DFT results

Formula; System; Theory; ECN(Cd); Average bond length of Cd [angstrom]; ECN(Hf); Average bond length of Hf [angstrom]; ECN(O); Average bond length of O [angstrom]
monoclinic (P21/c) HfO2 with Cd on 6.25% of the cation sites and compensating vacancies on 3.12% of the O sites; stress-free, one quasi-random Hf30Cd2O62 cell; r²SCAN+rVV10; 5.7; 2.248; 6.6; 2.120; 3.4; 2.126